Simulation summary

Ga4IrRhY2 in Amm2
functional: r2SCAN
reflectivity (450 nm): 45 %
reflectivity (550 nm): 51 %
reflectivity (633 nm): 55 %
reflectivity (650 nm): 55 %

Rb2Li2ThTe4 in C2/m
functional: r2SCAN+rVV10
C46: 1.6 GPa

Cs2ZnSn in Cmcm
functional: r2SCAN
volume per atom: 44.1 Å^3/atom

MgSi in P-1
functional: r2SCAN
shortest Si–Si bond length: 2.38 angstrom
distance between the nearest magnesium and silicon atoms: 2.70 angstrom

SrZn(SeO3)2 in P21/c
functional: r2SCAN
calculated rate of change of the minimum vertical gap with the natural logarithm of volume: 1.04 eV
bulk modulus under hydrostatic loading: 29.8 GPa

PdSn5As4 in I4/mmm
functional: r2SCAN
interband part of Im ε(ω) at a photon energy of 3 eV: 13
interband part of Im ε(ω) at a photon energy of 5 eV: 3.0

LaRh6Ge3Sb in P-6m2
functional: r2SCAN
elastic shear modulus: 72.7 GPa
elastic modulus: 192 GPa
Poisson ratio: 0.32
mass density: 10 g/cm3
bulk modulus under hydrostatic loading: 180 GPa
elastic anisotropy (universal index): 0.07

Ca2Ga4PtZn3 in P-4m2
functional: r2SCAN
L* (CIELAB colour): 83
CIE a*: 5
b*: 10
C*: 12

CrFe2I8 in Cm
functional: r2SCAN+U+rVV10
main component Vzz of the EFG tensor at Cr: 0.42 ×10²¹ V/m²
EFG asymmetry parameter η at the Cr site: 0.17
magnitude of CQ(Cr): 1.54 MHz
highest nuclear quadrupole resonance frequency of chromium: 0.772 MHz

Sb3SrZn3 in R-3
functional: r2SCAN+rVV10
elastic shear modulus: 13.9 GPa
elastic modulus: 37.0 GPa
Poisson ratio: 0.34
mass density: 5.60 g/cm3
bulk modulus under hydrostatic loading: 37.0 GPa
elastic anisotropy (universal index): 1.4

InTaZr2 in P4/mmm
functional: r2SCAN
mean Bader charge on zirconium atoms: 0.95 e
mean Bader charge on tantalum atoms: -0.91 e
mean Bader charge on indium atoms: -1.00 e

AlCa2Cu4Zn3 in P-4m2
functional: r2SCAN
distance between the nearest copper and zinc atoms: 2.44 angstrom
distance between the nearest copper and aluminum atoms: 2.50 angstrom
distance between the nearest calcium and copper atoms: 3.11 angstrom

Ca2CoF6 in P21/c
functional: r2SCAN+U
saturation magnetisation μ_0M_s: 0.28 T

Fe5Pt3 in Cmmm
functional: r2SCAN
magnetization M: 2.06 μ_B/atom

As3SnTe6 in P21/m
functional: r2SCAN+rVV10
volume per atom: 30.6 Å^3/atom

BiF8KSn2 in P2/m
functional: HSE06
calculated band gap: 4.05 eV